sX-LDA gives the GaIn2Sc2N5 (010) surface [Immm] (slab thickness = 4.6 Å) a calculated band gap of 1.50 eV.
LDA gives an Ir atom occupying a Rh lattice site (Ir_Rh) in Ga2RhLi [Fm-3m] (1/8 substitution) a substitution energy of 0.26 eV.